First-principles data

HSE06-D3(BJ)//r²SCAN+rVV10 run on clean GaAs(111)B-(2×2) surface, neutral Se atom on As's site, A = 1.66 nm² per surface cell (remark: r2SCAN+rVV10 missed its lab check; includes a rearrangement of the surface) finished: segregation energy from the fifth atomic layer to the top atomic layer (a site that bears an adatom) (negative if favourable) = -0.77 eV